According to DFT (r2SCAN), a Zn atom (neighbours O at 1.91, 1.98 and 2.08 Å; H at 1.63 Å; nearest metal Zn at 2.73 Å; 1.63 Å from the defect) at interstitial H (charge -1; as H on metal; nearest metals Zn at 1.6 Å, Zn at 1.7 Å, Zn at 2.0 Å, Zn at 2.7 Å and Zn at 3.4 Å) in amorphous gallium zinc oxide with an atomic Ga:Zn ratio of 1:2 (remark: such values missed their lab check; a learned potential made the glass; usually not the lowest form at this charge) has a ⁶⁷Zn quadrupole coupling C_Q (eQV_zz/h) of 24.7 MHz and a quadrupole asymmetry parameter η of 0.78.
At the DFT (r2SCAN) level, a Zn atom (bonded to 4 O; 3.91 Å from the defect) at an O vacancy holding two H (charge +2; as one H on metal and a hydroxyl; the missing O was bonded to 4 Zn; nearest metals Zn at 1.9 Å, Zn at 1.9 Å, Zn at 2.3 Å, Zn at 2.9 Å and Zn at 3.1 Å) in amorphous gallium zinc oxide with an atomic Ga:Zn ratio of 1:5 (remark: such values missed their lab check; a learned potential made the glass) shows a ⁶⁷Zn quadrupole coupling C_Q (eQV_zz/h) of -27.5 MHz and a quadrupole asymmetry parameter η of 0.26.